r²SCAN+rVV10 run on clean TiN(100), H2 adsorbed on a full inhibitor layer of acetylacetone (enol) (bound by Hacac → C5H7O2* + ½ H2; 3.4 per nm²), 1.78 nm² cell finished: minimum interatomic distance between H of the adsorbed molecule and Ti of the substrate surface = 2.12 Å, Bader net charge of the adsorbate = 0.00 e